r2SCAN on r2SCAN+rVV10 geometries gives a surface Mg atom (bonded to 5 O, and to O of the adsorbate; 0.1 Å above the adsorbate-free surface's top heavy atom) beside intact adsorbed acetic acid on bare (100) face of MgO (θ = 0.71 nm⁻²) (remark: at best metastable, as a reacted form is lower) a Bader effective charge of magnesium in the ground state of 1.69 e and a q_Bader(Mg) with the core hole (hole charge included) of 2.30 e.